DFT results

- rhombohedral CdBe$_4$S$_5$ in R3m, No. 160: PBEsol electron effective mass 0.59 electron masses
- monoclinic Zr$_2$NiSiP in C2/m, No. 12: PBE volume 16 Å³ per atom
- B1 NaH, +2.4% uniaxial strain parallel to [001]: TPSS (remark: doubtful) hole mass (harmonic mean over directions) 1.512 m_e
- hexagonal Re$_3$Bi$_2$S$_3$ in P-62m, No. 189: PET-OMAD-S (machine-learned potential) formation energy 0.5 eV per atom
- GeP, atomically thin sheet, biaxial in-plane strain ε = -0.5%: LDA electron affinity 4.2 eV
- trigonal NaLiNb$_2$O$_4$ in P-3m1, No. 164: PBE lattice constant a 2.948 Å, lattice constant c 11.09 Å, density 5.564 g/cm³, mean distance to the nearest neighbour 2.172 Å
- ScZnInO4 in R3m: PBEsol lowest optical phonon at the zone centre (negative if imaginary) 79.12 cm⁻¹, mean electronic relative permittivity 4.652, long-wavelength refractive index (mean over directions) 2.157
- tetragonal NbCrN in P4/nmm, No. 129: PET-MAD-S 1.6 (machine-learned potential) (remark: without LO-TO splitting) highest zone-center phonon 623 cm⁻¹